First-principles data

With PBE, we obtain for the (100) facet of YFeAsS (#129) (6.7 Å slab) (remark: doubtful) a DOS near E$_F$ (about ±0.2 eV) of 0.392 states/eV per atom and a spin polarisation in the vicinity of the Fermi level of 0.22 %. With HSE06, we obtain for the (110) surface of CdO (F-43m) (10.6 Å film) an EA of 5.09 eV. Calculations on the (110) facet of ordered In$_{0.5}$Al$_{0.5}$N (#122) (8.3 Å slab) with LDA yield a VBM depth below vacuum of 5.57 eV. With revPBE, we obtain for calcium gallium antimonide (CaGa$_2$Sb$_2$) (#166) a DOS near E$_F$ (about ±0.4 eV) of 0.081 states/eV per atom. Calculations on the point defect Sb$_{Mo}$ in 2H-molybdenum disulphide (#194) (12.5% Sb substitution) with rev-vdW-DF2 yield a calculated largest spacing between adjacent energy levels near the Fermi level of 0.335 eV and a calculated energy gap between occupied and unoccupied states of 0.000 eV. Calculations on the point defect Cd$_{In}$ (4-fold site) in zinc indium telluride (Zn$_3$In$_2$Te$_6$) (#156) (substitution level 1/6) with PBEsol (remark: doubtful: a missing or small moment may come from starting with too little spin, or none) yield a net spin magnetization integrated over the cell of 0.000 μB and a highest spin magnetic moment among all atomic sites of 0.000 μB. Calculations on the (11$\bar{2}$0) facet of cadmium manganese telluride (CdMnTe$_2$) (#164) (8.5 Å slab) with PBE yield a highest spin magnetic moment among all atomic sites of 4.283 μB. With PBE+D3(BJ), we obtain for the (11$\bar{2}$0) facet of AlGa$_2$As$_2$Sb (#156) (6.3 Å slab) an EA of 4.72 eV. Calculations on the (010) facet of platinum palladium silicide (PtPd$_5$Si$_3$) (#38) (11.1 Å slab) with r2SCAN yield a γ$_{surf}$ of 1.55 J m⁻². Calculations on the (100) facet of titanium nickel germanide (TiNiGe) (#62) (9.3 Å slab) with PBEsol yield a workfunction of 2.97 eV. Calculations on the (111) surface of L12 AlCu3 (Pm-3m) (4.3 Å film) with PBE yield an EA of 4.68 eV. With PBE+D3(BJ), we obtain for the point defect Sb$_{S}$ (next to 3 W) in niobium tungsten sulfide (NbWS$_4$) (#187) (substitution level 1/16) a cell parameter a of 3.238 Å, a lattice constant c of 11.97 Å, a ⟨d$_{NN}$⟩ (dopant site, 3-fold coordination) of 2.787 Å and a relative change in mean atomic volume of 0.770 %. Calculations on the point defect Al$_{Si}$ in chalcopyrite zinc silicon arsenide (substitution level 1/8) with PET-OMAD-S (machine-learned potential) yield an energy of substitution of -0.25 eV. Calculations on the point defect N$_{O}$ (3-fold site) in ordered In$_{0.5}$Ga$_{0.5}$AlO$_3$ (#146) (16.7% N substitution) with PBE yield a net spin magnetization integrated over the cell of 1 μB and a highest spin magnetic moment among all atomic sites of 0.517 μB. Calculations on the (001) surface of Li4PH (I41/a) (9.0 Å film) with PBEsol yield a γ$_{surf}$ of 0.73 J m⁻². Calculations on the (100) facet of ordered Ta$_{0.5}$Nb$_{0.5}$P (#44) (5.0 Å slab) with PBE yield a γ$_{surf}$ of 2.29 J m⁻². Calculations on the (110) facet of ordered Sc$_{0.6}$Al$_{0.4}$N (#139) (6.5 Å slab) with PBEsol yield an EA of 2.72 eV. With PBEsol, we obtain for the (111) surface of TiGa3 (Pm-3m) (9.1 Å film) a calculated band gap of 0.00 eV. In the lab, bulk TiGa3 (tetragonal, I4/mmm) shows a band gap of 0 eV (a metal, no gap). Calculations on a sheet of GeC with LDA yield a VBM depth below vacuum of 4.74 eV. With PBE, we obtain for ordered Ga$_{0.25}$Sc$_{0.25}$In$_{0.5}$N (#1) an average distance between Sc and its 4 nearest neighbours of 2.107 Å. Calculations on the point defect N$_{O}$ (site 2 of 6) in ordered Hf$_{0.75}$Zr$_{0.25}$O$_2$ (#25) (6.25% N substitution) with AM05 yield a net spin magnetization integrated over the cell of 1 μB and a highest spin magnetic moment among all atomic sites of 0.492 μB. Calculations on the (11$\bar{2}$0) facet of ordered Cd$_{0.4}$Hg$_{0.2}$Zn$_{0.4}$S (#160) (8.1 Å slab) with MACE-MPA-0 (machine-learned potential) yield a γ$_{surf}$ of 0.25 J m⁻². Calculations on ordered GaP$_{0.5}$Sb$_{0.5}$ (#115) with PBEsol yield a volume of 24.1 Å^3/atom. Calculations on the point defect Si$_{Ga}$ in a sheet of gallium(II) sulfide (substitution level 1/18) with PBE (remark: doubtful) yield a net spin magnetization integrated over the cell of 0.002 μB and a highest spin magnetic moment among all atomic sites of 0.000 μB.